Calculated properties

Task: estimate the transition-state theory on HSE06-D3(BJ)//r2SCAN+rVV10 (no better than guessing on published processes) result for the initial uptake of bis(ethylcyclopentadienyl)ruthenium with no inhibitor on amorphous MoO3 with 4.1 OH per nm² (a model of molybdenum's native oxide) versus methylated amorphous SiO2 (a model of SiOCH), with 2.8 Si-CH3 and 1.4 OH per nm² (precursor at 10 Pa) (remark: r2SCAN+rVV10 missed its lab check on sticking probabilities; first steps on ideal surfaces, not a film's selectivity; one patch of a glass that a learned potential made; the slab may have a lower form; this approach missed its lab check on selectivity; uptake on SiOCH may be too high).
Answer: log10 of the uptake rate on oxidised Mo over that on SiOCH (350 °C) 10.6